{"compound": "GaN (gallium mononitride)", "space_group": "P63mc, #186", "system": "ordered alloy with Al on 1 of 6 Ga sites, wurtzite, charge-neutral Ga5AlN6 supercell, space group P31m, (10-10)[-12-10] shear, other stress components relaxed", "method": "DFT-PBEsol", "remark": "not checked against measurements; earlier instabilities weren't tested", "theoretical strength in shear τ_th (first local maximum of the Cauchy stress) [GPa]": 18.9, "critical engineering shear strain at the stress peak [%]": 28, "relative change in ideal shear strength τ_max vs. the pure host [%]": -1.2}
{"compound": "reduced-density amorphous InGaZnO4 (ρ = 4.75 g cm⁻³)", "system": "O atom (neighbours Ga at 1.89 Å (which has 5 O), Zn at 1.97 Å (4 O), In at 2.04 Å (5 O)), pristine structure from quench run 7", "method": "r2SCAN ΔSCF", "remark": "not checked against measurements; a learned potential made the glass", "ΔBE(O 1s) relative to the O mean in the defect-free film [eV]": -0.32}
{"compound": "tetragonal TiO2 (titanium(IV) oxide)", "space_group": "P42/mnm, #136", "system": "slip by [001] on (010), cut between adjacent atomic planes with a spacing of 0.90 Å", "method": "LDA on r2SCAN geometries", "remark": "not checked against measurements; the crystal is soft or unstable, so it depends on the cell's height", "unstable SFE with both in-plane and out-of-plane relaxation [mJ/m²]": 1527}
{"compound": "V_O with added F near the a-SiO2/a-InGaZnO4 interface", "system": "0.8 Å from interface 1 on the amorphous InGaZnO4 side", "method": "DFT-r2SCAN", "remark": "one site in one model; a lower structure may be missing; includes a wider rearrangement of the stack; not checked against measurements", "E_b (positive if bound) vs. interstitial F 3.8 Å into amorphous SiO2, E_F at the valence band maximum of amorphous InGaZnO4 [eV]": 2.88}
{"compound": "MoO(CH3)Cl2* dissociation to Mo(CH3)Cl2* + O* at the (110) surface of molybdenum", "method": "r2SCAN+rVV10//rev-vdW-DF2", "remark": "the same calculation in rev-vdW-DF2 missed its lab check; a bond is so stretched that an adsorbate may be little more than its pieces; an earlier saddle may be higher; further bonds break past the saddle", "E_a from the adsorbed reactant [eV]": 0.03}
{"compound": "orthorhombic YNiGe2", "space_group": "Cmcm, #63", "system": "relaxed using the r2SCAN functional, a the shortest axis and b the longest", "method": "DFT-r2SCAN", "areal ballistic conductance for transport normal to the (001) plane [×10¹⁵ S/m²]": 0.569, "areal ballistic conductance for transport normal to the (100) plane [×10¹⁵ S/m²]": 0.546, "areal ballistic conductance for transport normal to the (010) plane [×10¹⁵ S/m²]": 0.377, "areal ballistic conductance for transport normal to the (110) plane [×10¹⁵ S/m²]": 0.542, "areal ballistic conductance for transport normal to the (101) plane [×10¹⁵ S/m²]": 0.548, "areal ballistic conductance for transport normal to the (011) plane [×10¹⁵ S/m²]": 0.563}
{"compound": "CH3CCH* dissociation to CH2CCH* + H* at the (110) surface of tungsten", "method": "harmonic transition-state theory on r2SCAN+rVV10//rev-vdW-DF2", "remark": "the same calculation in rev-vdW-DF2 missed its lab check on barriers", "log10 of the rate constant of the forward reaction in s⁻¹ at 200 °C": 6.8, "log10 of the rate constant of the forward reaction in s⁻¹ at 300 °C": 7.8, "log10 of the rate constant of the forward reaction in s⁻¹ at 400 °C": 8.6, "log₁₀(k_−1/s⁻¹), reverse step, per site with θ = 1 for each reacting adsorbate, T = 300 °C": 7.3, "log10 of the reaction probability per gas-surface collision at 300 °C": 0.0}
{"compound": "reaction 7/2 [Al(N(CH3)2)3]2(g) + 3 [CuCl]3(g) → Cu9Al4(s) + 3 AlCl3(g) + 21 CH3NCH2(g) + 21/2 H2(g)", "method": "ωB97M(2) with measured sublimation enthalpies and rev-vdW-DF2's formation energy of the solid", "remark": "the same calculation in ωB97M-V missed its lab check", "heat of reaction at 298 K (ΔH) [eV]": 25.63}
{"compound": "a shorted capacitor of polar (Pca21) Hf0.5Zr0.5O2 (001) between Mo(110) electrodes", "system": "8 cation planes thick, ordered alloy, at +1% biaxial strain, bcc Mo strained to fit the film, abrupt single-domain model, polarization counted from cubic fluorite, at the interface that the polarization points away from", "method": "r2SCAN+rVV10", "remark": "not checked against measurements", "density of atomic contacts across the interface between film-side O and electrode-side Mo [per nm²]": 18.6, "d_min(O_film–Mo_electrode) [angstrom]": 2.06, "average O(film)–Mo(electrode) contact distance [angstrom]": 2.19, "density of atomic contacts across the interface between film-side Hf and electrode-side Mo [per nm²]": 12.4, "d_min(Hf_film–Mo_electrode) [angstrom]": 2.92, "average Hf(film)–Mo(electrode) contact distance [angstrom]": 3.40}
{"compound": "clean Co(0001)", "system": "Si atom (in Cl2Si; bonded to 2 Cl, and to 2 Co of the surface) of reacted SiH2Cl2 (split into Cl2Si (on Co) and 2 × H (on Co)), surface coverage 1.19 nm⁻²", "method": "PBEsol ΔSCF on r2SCAN+rVV10 geometries", "remark": "its lab check passed, but had no case like this; other products may be lower", "Si 2p3/2 BE (vs. E_F, one-point calibration to experiment) [eV]": 100.47}
{"compound": "gas-phase reaction SnPhCl3 → SnCl3 + Ph", "method": "a collision-limit estimate on ωB97M-V//PBE0-D3(BJ)", "remark": "not checked against measurements", "upper-bound log10 k(p→∞) at 200 °C, with k in s⁻¹": -16.2, "upper-bound log10 k(p→∞) at 300 °C, with k in s⁻¹": -10.0, "upper-bound log10 k(p→∞) at 400 °C, with k in s⁻¹": -5.6}
{"compound": "BBrI + I⁻ channel of DEA to gaseous BBrI2", "method": "CCSD(T)//ωB97X-D3(BJ)", "remark": "not checked against measurements", "thermochemical threshold E_th(0 K) [eV]": 0.35}